Calculated properties

Calculations on Be-doped rock-salt MgO (1 Be replacing Mg in 16 formula units) ((111)-oriented film under 0% biaxial strain, space group R3m, pseudocubic axes with a ≤ b ≤ c, single domain, 0 K, constant strain) with PBEsol (remark: not checked against measurements; r2SCAN+rVV10 misses the rise in permittivity seen in real (Be,Mg)O films) yield a permittivity between fields of ±1 MV/cm (normal to the film) of 10.3, a polarization induced by 1 MV/cm (normal to the film, in the stiffer sense) of 0.82 μC/cm² and an energy density stored at 1 MV/cm (normal to the film, in the stiffer sense) of 0.41 J/cm³.
With r2SCAN, we obtain for polar o-Hf0.5Zr0.5O2 with 6.25% of the cations replaced by Ga and 1.56% of the O sites left vacant as compensation (uniform switching with polar-spacer interchange, (111) film, ε_biax = +1%, one quasirandom Hf15Zr15Ga2O63 cell) (remark: the same calculation in r2SCAN+rVV10 missed its lab check; real films switch at far lower fields) an intrinsic coercive field from the path's steepest slope (forward) of 8.9 MV/cm and an intrinsic coercive field from the path's steepest slope (backward) of 5.5 MV/cm.